Crystal, Case, Functional, Remark, Absolute value of the out-of-plane field E_z in the film [MV/cm]
a shorted capacitor of tetragonal (P42/nmc) Hf0.5Zr0.5O2 (100) between W(110) electrodes, "8 cation planes thick, ordered alloy, clamped to the polar phase's lattice, pseudocubic indices, fourfold axis in the plane along the polar phase's long axis, bcc W strained to fit the film, abrupt single-domain model", PBEsol on r2SCAN+rVV10 geometries, not checked against measurements, 0.1